B2 MgLi | r2SCAN | volume per atom: 20 Å³/atom
CuPt-ordered In0.5Al0.5P, ε_biax = -1.5% in the (0001) plane | LDA | volume per atom: 22 Å³/atom
indium(III) chloride (InCl3) (space group P-3m1), under an applied pressure of 12 GPa | MACE-MPA-0 (machine-learned potential) | volume per atom: 21 Å³/atom
Cr3PtSeTe3 (space group P3m1) | SevenNet-0 (machine-learned potential) | volume per atom: 22 Å³/atom